{"compound": "bare W(110)", "system": "reaction Hf(MeCp)2Me2 → C14H19Hf* + H* (by C-H scission; Hf(MeCp)2Me2 = dimethylbis(methylcyclopentadienyl)hafnium) at a full inhibitor layer of acetylacetone (enol) (bound by Hacac → C5H7O2* + ½ H2; 2.7 per nm²), less one molecule per cell,, 1.48 nm² cell, gas at 10 Pa", "method": "transition-state theory on optB88-vdW//r2SCAN+rVV10", "remark": "not checked against measurements; assumes that the H is carried off; with estimated vibrations", "lg(r_net / s⁻¹) per site, competing pathways excluded, T = 150 °C": 3.5, "lg(r_net / s⁻¹) per site, competing pathways excluded, T = 250 °C": 3.8, "lg(r_net / s⁻¹) per site, competing pathways excluded, T = 350 °C": 2.9}
{"compound": "bare C54-TiSi2(001) slab", "system": "H2 adsorbed on a full inhibitor layer of trimethoxy(propyl)silane (bound by Si(nPr)(OMe)3 → SiC5H13O2* + CH3O*; 1.3 per nm²), supercell area of 1.57 nm²", "method": "r2SCAN+rVV10", "remark": "the slab has a lower form", "shortest H–Ti distance between the molecule and the surface (H in the molecule, Ti in the surface) [Å]": 2.01, "largest adsorption-induced H–H bond stretch in the molecule [%]": 7}